{"formula": "CuI", "sg": "P3m1", "case": "-1% biaxial strain in the (0001) plane", "xc": "PBE+D3", "theoretical band gap [eV]": 1.75, "measured": "unstrained CuI (F-43m): band gap = 3.0 eV"}
{"formula": "hexagonal ordered W0.5Mo0.5Te2", "sg": "P-6m2, #187", "case": "-1.6% biaxial strain in the (0001) plane", "xc": "rev-vdW-DF2", "mean atomic volume [Å3/atom]": 25.0}